DFT results

## a-InGaZnO₄ (cooling rate 3 K/ps), O atom (bonded to 2 In, 1 Ga and 1 Zn at 1.91 to 2.29 Å), pristine structure from quench run 5
r²SCAN results
remark: such values missed their lab check; a learned potential made the glass
¹⁷O C_Q: -3.60 MHz
electric field gradient asymmetry parameter: 0.48